crystal  symmetry  functional  remark  mixing energy relative to Pb3Sn2Se2Te3 and Pb3Sn2S2Te3 in the Imm2 structure [meV atom⁻¹]
Pb6Sn4SeS3Te6  C2, No. 5  GGA-PBEsol  doubtful: the cell and its end members may not have kept one structure  0.707